{"formula": "reaction Ru(acac)(CO)2* → Ru(acac)(CO)* + CO* on Ru(10-11)", "case": "acac: acetylacetonate", "xc": "r2SCAN+rVV10//rev-vdW-DF2", "remark": "the same calculation in rev-vdW-DF2 missed its lab check; only an estimate, as no saddle converged", "activation energy from the adsorbed reactant [eV]": 0.05}
{"formula": "reaction NiCp(NO)* → Ni(Cp)* + NO* on Ni/Si-terminated NiSi(010) (axes b < a < c)", "xc": "rev-vdW-DF2", "remark": "this method missed its lab check", "activation energy from the adsorbed reactant [eV]": 0.29, "apparent activation energy relative to the gas-phase reactant [eV]": -2.54}
{"formula": "dissociation step *Rh(CH2CHCH2)(CO) → *Rh(CO) + *CH2CHCH2 on the (111) facet of Rh", "xc": "rev-vdW-DF2", "remark": "this method missed its lab check; DFT didn't follow the whole path", "activation energy from the adsorbed reactant [eV]": 0.22}
{"formula": "reaction HfN* → Hf* + N* on Hf/N-terminated HfN(100)", "xc": "r2SCAN+rVV10//rev-vdW-DF2", "remark": "the same calculation in rev-vdW-DF2 missed its lab check; the program warned about an electronic state", "activation energy from the adsorbed reactant [eV]": 3.11}
{"formula": "reaction AlH(iPr-amd)* → AlH* + iPr-amd* on Al-terminated θ-CuAl2(001)", "case": "iPr-amd: N,N'-diisopropylacetamidinate", "xc": "optB88-vdW//rev-vdW-DF2", "remark": "the same calculation in rev-vdW-DF2 missed its lab check; the saddle has no imaginary mode on a rigid slab", "activation energy from the adsorbed reactant [eV]": 1.18}
{"formula": "surface reaction CCC_ads → C2_ads + C_ads at the Si-terminated (111) surface of CoSi2", "xc": "optB88-vdW//rev-vdW-DF2", "remark": "the same calculation in rev-vdW-DF2 missed its lab check; the surface itself rearranges", "activation energy from the adsorbed reactant [eV]": 0.85}
{"formula": "C2H5* dissociation to CH3* and CH2* on the silicon-terminated hexagonal MoSi2(10-11) surface", "xc": "r2SCAN+rVV10//rev-vdW-DF2", "remark": "the same calculation in rev-vdW-DF2 missed its lab check", "activation energy from the adsorbed reactant [eV]": 2.18}
{"formula": "elementary step Al(C2H5)Br2* → Al(C2H5)Br* + Br* at the Al/Sc-terminated (111) surface of Al3Sc", "xc": "r2SCAN+rVV10//rev-vdW-DF2", "remark": "the same calculation in rev-vdW-DF2 missed its lab check", "activation energy from the adsorbed reactant [eV]": 0.13, "apparent activation energy relative to the gas-phase reactant [eV]": -1.98}
{"formula": "loss of one Cl atom from adsorbed MoCl2 to the Mo(321) surface, leaving MoCl* and Cl*", "xc": "optB88-vdW//rev-vdW-DF2", "remark": "the same calculation in rev-vdW-DF2 missed its lab check", "activation energy from the adsorbed reactant [eV]": 0.17}
{"formula": "reaction Al(N(CH3)2)2(EtCp)* → Al(N(CH3)2)(EtCp)* + N(CH3)2* on Al-terminated RuAl(100)", "xc": "r2SCAN+rVV10//rev-vdW-DF2", "remark": "the same calculation in rev-vdW-DF2 missed its lab check", "activation energy from the adsorbed reactant [eV]": 1.00, "apparent activation energy relative to the gas-phase reactant [eV]": -2.27}
{"formula": "H loss from SiHCl2* to give SiCl2* and H* on the Si-terminated (210) facet of TiSi (axis convention b < c < a)", "xc": "RPBE//rev-vdW-DF2", "activation energy from the adsorbed reactant [eV]": 0.36}
{"formula": "the reaction SiBrCl* → SiCl* + Br* on Si-terminated HfSi(210) (axes b < c < a)", "xc": "rev-vdW-DF2", "remark": "this method missed its lab check", "activation energy from the adsorbed reactant [eV]": 0.10}
{"formula": "surface decomposition of SiHCl3* to SiCl3* + H* on the Si termination of NbSi2(10-12)", "xc": "RPBE//rev-vdW-DF2", "remark": "the saddle is mainly another motion than the bond's breaking; the reactant is unbound in this method, so this means little", "activation energy from the adsorbed reactant [eV]": 0.43}
{"formula": "the reaction CoH(PF2)(PF3)* → Co(PF2)(PF3)* + H* on Al/Co-terminated CoAl(110)", "xc": "rev-vdW-DF2", "remark": "this method missed its lab check", "activation energy from the adsorbed reactant [eV]": 0.14}
{"formula": "elementary step Ti(NH2)Cl2* → Ti(NH2)Cl* + Cl* at the N/Ti-terminated (100) surface of TiN", "xc": "optB88-vdW//rev-vdW-DF2", "remark": "the same calculation in rev-vdW-DF2 missed its lab check", "activation energy from the adsorbed reactant [eV]": 0.82}
{"formula": "the reaction CH3CHNHCH3* → CH3CNHCH3* + H* on Ir(111)", "xc": "r2SCAN+rVV10//rev-vdW-DF2", "remark": "the same calculation in rev-vdW-DF2 missed its lab check", "activation energy from the adsorbed reactant [eV]": 0.40}